First-principles data

[PBEsol on HSE06 geometries] aluminum nitride, N-site O (O_{N}), charge 0, spin 1/2, about Cs symmetry, nucleus: O with 4 Al at 1.85 to 2.03 Å, part of the defect, 2.03 Å from the atom with the most spin (remark: this charge is never the stable one): isotropic ¹⁷O HFCC = -245 MHz, electron–nuclear dipolar coupling constant T for ¹⁷O (A∥ = A_iso + 2T) = -7.52 MHz, electric quadrupole interaction constant eQV_zz/h of O-17 = -0.58 MHz, spin-up minus spin-down electron count in the atom's Voronoi cell = 0.097 electrons